PBE gives MgGeO$_3$ (R$\bar{3}$, no. 148) (keeping the MgSiO$_3$ lattice) a CBM effective mass of 0.36 mₑ. HSE06@PBE gives LaYAl$_2$O$_6$ (I$\bar{4}$2m, no. 121) (uniaxial strain ∥ [100]: +1.6%) a computed band-gap energy of 5.5 eV.